Computed values

We ran HSE06 on tetragonal intermetallic HfNbAu in #129 and found that its density of states within about 0.2 eV of the Fermi energy is 0.573 states/eV per atom.

We ran HSE06 on the (001) surface plane of cubic BaCuSi (barium copper silicide) in #198 (9.8 Å thick film) and found that its density of states within about 0.2 eV of the Fermi energy is 0.466 states/eV per atom.

We ran HSE06 on the (101) surface plane of tetragonal intermetallic BaMgAu in #129 (15.9 Å thick film) and found that its density of states within about 0.2 eV of the Fermi energy is 0.605 states/eV per atom.

We ran rVV10 on a sheet of HfZrS2Te2 in C2/m (1 layer) and found that its density of states within about 0.2 eV of the Fermi energy is 0.157 states/eV per atom.

We ran v2-sregTM on the (010) surface plane of orthorhombic intermetallic Pt4Pd3 in #71 (9.8 Å thick film) and found that its density of states within about 0.2 eV of the Fermi energy is 1.807 states/eV per atom.

We ran HSE06 on the (001) surface of Sr3MgIn in Cmcm (11.5 Å film) and found that its density of states within about 0.2 eV of the Fermi energy is 0.555 states/eV per atom.

We ran r2SCAN on tetragonal SrAuP (strontium gold phosphide) in #109 and found that its density of states within about 0.2 eV of the Fermi energy is 0.193 states/eV per atom.

When the (001) surface of CaRuO3 in Pnma (7.9 Å film) is calculated with r2SCAN, the density of states within about 0.2 eV of the Fermi energy is 0.177 states/eV per atom and the near-EF spin polarization is -98.92 %.

We ran r2SCAN on the (010) surface plane of monoclinic YSc5S6 (yttrium scandium sulfide) in #12 (16.5 Å thick film) and found that its density of states within about 0.2 eV of the Fermi energy is 0.450 states/eV per atom.

When a (0001)-oriented film of intermetallic Cu3Sn (~8 Å thick) is calculated with PBEsol, the density of states within about 0.2 eV of the Fermi energy is 0.282 states/eV per atom.

When the (010) surface plane of monoclinic RuBiAs (ruthenium bismuth arsenide) in #14 (9.7 Å thick film) is calculated with rev-vdW-DF2, the density of states within about 0.2 eV of the Fermi energy is 0.472 states/eV per atom.

When a (100)-oriented film of intermetallic Nb8V2Mo (~8 Å thick, indexed on the ordered crystal's axes) is calculated with optB88-vdW, the density of states within about 0.2 eV of the Fermi energy is 1.347 states/eV per atom.